compound	space group	system	functional	remark	result
PtAg	P4/nmm	(110) surface, 3.9 Å film	DFT (r2SCAN)	-	work function 5.10 eV
high-temperature BaSiO3(001) surface	-	slab thickness = 18.7 Å	hybrid DFT (HSE06)	-	ionisation energy 5.96 eV
rhombohedral TaZrHfSe6	R3, No. 146	isolated sheet, 2 layers thick	r²SCAN+D3(BJ)	-	electronic density of states near the Fermi level (within about 0.2 eV) 0.410 states/eV per atom
trigonal NbZrCAs(11-20) surface	P-3m1, No. 164	slab thickness = 8.4 Å	DFT (PBEsol)	doubtful: the differences between the cells may be largely numerical noise or rounding	work function 3.93 eV